DFT results

Sc3PtZn2 (P-3m1); PET-OMat-S (machine-learned potential); polycrystalline shear modulus in the Voigt-Reuss-Hill approximation 39.19 GPa; VRH-averaged elastic modulus E 103.1 GPa; stiffness matrix element C11 159.8 GPa; stiffness matrix element C12 70.48 GPa; stiffness matrix element C13 50.39 GPa; stiffness matrix element C33 175.3 GPa
Al2GaP3 (R3); r²SCAN+D3(BJ); lowest q = 0 optical phonon frequency ν_opt (minus sign if imaginary) 97.93 1/cm; average electronic part of the relative permittivity 7.974; directionally averaged long-wavelength refractive index 2.824; birefringence n∥ − n⊥ relative to the optic axis 0.053